{"formula": "clean (1̄11) surface of monoclinic HfO₂", "case": "one impact of a neutral 50 eV Ar atom, incident at 75° from the normal, on a line that passes 0.52 Å from O at the top and 1.84 Å from Hf 0.9 Å below the top, slab at 0 K, depths below the host's highest atom, negative above it", "xc": "r2SCAN molecular dynamics", "remark": "one trajectory, not a mean", "kinetic energy (KE) of the substrate atoms at a simulation time of 25.9 fs [eV]": 0.00, "kinetic energy (KE) of the substrate atoms at a simulation time of 30.1 fs [eV]": 0.00, "kinetic energy (KE) of the substrate atoms at a simulation time of 46.9 fs [eV]": 0.16, "kinetic energy (KE) of the substrate atoms at a simulation time of 57.9 fs [eV]": 7.70, "kinetic energy (KE) of the substrate atoms at a simulation time of 61.3 fs [eV]": 12.15, "kinetic energy (KE) of the substrate atoms at a simulation time of 86.9 fs [eV]": 17.52}
{"formula": "(100) surface of silicon, initially bare with p(2×2) buckled dimers, after addition of 13.5 fluorine atoms per square nanometer", "case": "one impact of a neutral 25 eV H atom, target at 0 K, bombarded at normal incidence, line of incidence 0.72 Å from F (1.0 Å above the surface) and 1.81 Å from Si (0.2 Å deep), depth zero at the highest host atom, negative on the vacuum side", "xc": "r2SCAN molecular dynamics", "remark": "one trajectory, not a mean", "kinetic energy (KE) of the substrate atoms at a simulation time of 5.7 fs [eV]": 0.09, "kinetic energy (KE) of the substrate atoms at a simulation time of 6.6 fs [eV]": 0.11, "kinetic energy (KE) of the substrate atoms at a simulation time of 12.5 fs [eV]": 0.53, "kinetic energy (KE) of the substrate atoms at a simulation time of 15.4 fs [eV]": 1.44, "kinetic energy (KE) of the substrate atoms at a simulation time of 25.3 fs [eV]": 1.44, "kinetic energy (KE) of the substrate atoms at a simulation time of 34.7 fs [eV]": 1.69}
{"formula": "reconstructed, unterminated β-Si₃N₄(0001) slab", "case": "one impact of a neutral 50 eV Ar atom, incidence: normal, impact parameters: 1.78 Å (N, 0.8 Å deep) and 0.46 Å (Si, 1.9 Å deep), slab temperature: 0 K, depth origin: topmost host atom, positive downward", "xc": "r2SCAN molecular dynamics", "remark": "one trajectory, not a mean", "kinetic energy (KE) of the substrate atoms at a simulation time of 26.7 fs [eV]": 20.96, "kinetic energy (KE) of the substrate atoms at a simulation time of 40.5 fs [eV]": 18.16, "kinetic energy (KE) of the substrate atoms at a simulation time of 87.9 fs [eV]": 9.71, "kinetic energy (KE) of the substrate atoms at a simulation time of 126 fs [eV]": 11.81, "kinetic energy (KE) of the substrate atoms at a simulation time of 142.7 fs [eV]": 10.97, "kinetic energy (KE) of the substrate atoms at a simulation time of 176.4 fs [eV]": 9.66}